Computed values

| Formula | Space group | System | Theory | Result |
|---|---|---|---|---|
| orthorhombic MgC2O4·2H2O | Fddd | - | r2SCAN+D3 | D_calc 1.93 g/cm³; decomposition energy ΔEd (compound minus competing phases) 39 meV/atom |
| Fe2RhGe | F-43m | - | r²SCAN | maximum local moment m_max 3.02 μ_B; saturation magnetization 1.25 T; unsigned degree of spin polarisation at EF 22 %; energy of the lowest non-ferromagnetic order relative to the ferromagnetic state 137 meV per magnetic atom |
| hexagonal Mo2SF | P-6m2 | - | PBE | bulk modulus B0 172 GPa |
| tetragonal TiNiAs | P4/nmm | - | r²SCAN | D_calc 7.29 g/cm³; decomposition energy ΔEd (compound minus competing phases) 37 meV/atom; atomization energy per atom 4.86 eV atom⁻¹; DOS(EF) 0.81 per eV per atom |
| cubic Y4PdGa12 | Im-3m | - | r²SCAN | D_calc 6.83 g/cm³; decomposition energy ΔEd (compound minus competing phases) -2 meV/atom; atomization energy per atom 3.86 eV atom⁻¹; DOS(EF) 0.19 per eV per atom |
| Tl2SnSb2Se6 | P-3 | - | r2SCAN+rVV10 | bulk modulus B0 32 GPa |
| triclinic Bi4O5Te | P1 | - | HSE06 | calculated minimum direct energy gap 1.91 eV |
| orthorhombic Li6CoAl3 | Pmm2 | - | PBE | maximum local moment m_max 0.62 μ_B; saturation magnetization 0.04 T; unsigned degree of spin polarisation at EF 7 %; energy of the lowest non-ferromagnetic order relative to the ferromagnetic state 0.0 meV per magnetic atom |
| triclinic Mg5TeSe3S | P1 | - | DD-RSH-CAM with spin-orbit coupling | calculated difference between the lowest direct and fundamental band gaps (E_dir − Eg) in DD-RSH-CAM 0.00 eV |
| cubic LiLa4B3N6 | Im-3m | - | PBE | net spin moment 0.0 μB/atom |
| CeTa2B3 | Cmcm | - | PBE | calculated bandgap 0.0 eV |
| trigonal CuCrZr2Se4 | P-3m1 | - | r2SCAN+rVV10 | maximum local moment m_max 3.65 μ_B; saturation magnetization 0.00 T; unsigned degree of spin polarisation at EF 0.0 %; energy of the lowest non-ferromagnetic order relative to the ferromagnetic state -3 meV per magnetic atom |
| rhombohedral Tl3CrWCl9 | R3m | - | r²SCAN | E_form -1.2 eV atom⁻¹ |
| monoclinic NaMgZr2F11 | C2/m | - | r²SCAN | D_calc 3.46 g/cm³; atomization energy per atom 5.48 eV atom⁻¹ |
| trigonal Mg2Sc3SbO9 | P3 | - | r²SCAN | D_calc 4.42 g/cm³; atomization energy per atom 6.00 eV atom⁻¹ |
| orthorhombic MnPtSi | Pnma | double counting: fixed, kelvin: 600 | PBEsol+DMFT at 600 K with a fixed double counting | relative DMFT spectral weight of the magnetic ions at the poorer gap edge (taken as 0 for no gap or a gap set by a wide band) 0.0 %; DMFT average long-lived local moment per Mn atom 3.3 μ_B |